intermetallic ZrNiIr (space group P6$_3$/mmc) by r²SCAN → bulk elastic modulus 221 GPa
praseodymium manganese boride PrMnB$_4$ (space group I4/mmm) by r²SCAN → modulus of rigidity (G) 147 GPa, E 340 GPa
Ag$_4$Hg$_4$V$_3$O$_{12}$(AsO$_4$) (space group P2) by the study of doping limits (r2SCAN, against HSE06's band edges) → n-type pinning energy below the CBM 1.07 eV
LiF (space group Fm-3m) by HSE → calculated band-gap energy 11.79 eV; vs experiment: band gap = 13.6 eV (direct)
Si3N4 (space group R-3) by r²SCAN → bulk elastic modulus 244 GPa; vs experiment: Si3N4 (phase not stated): bulk modulus = 235 GPa (ceramic)
lanthanum scandium selenide La$_3$ScSe (space group P4/nmm), (001)-oriented surface by r2SCAN+rVV10 → work function 3.20 eV
Ta$_4$C$_3$Sb$_2$ (space group P$\bar{3}$m1) by r²SCAN → average volume per atom 16.0 Å3/atom
LuV6S8 (space group P-3m1) by r²SCAN → average volume per atom 17.4 Å3/atom